Computed values

When Mg4ZnHgAs4 (space group P3m1) (2 + 2 superlattice) is calculated with r2SCAN, the onset of strong absorption (10 per μm) is 1.734 eV, the reflectance at 589 nm is 40.68 %, the refractive index at 589 nm is 4.214, the extinction coefficient at 589 nm is 1.109, the refractive index at 193 nm is 1.080 and the extinction coefficient at 193 nm is 2.507.

We ran r2SCAN on ZnCdC2N4 (space group R-3m, rhombohedral) (1 + 1 superlattice) and found that its onset of strong absorption (10 per μm) is 4.415 eV, its reflectance at 589 nm is 14.15 %, its refractive index at 589 nm is 2.206, its extinction coefficient at 589 nm is 0.000, its refractive index at 193 nm is 2.036 and its extinction coefficient at 193 nm is 1.152.